First-principles data

r2SCAN meta-GGA gives YbCuPb [P63/mmc, #194] a volume of 22.5 Å³/atom.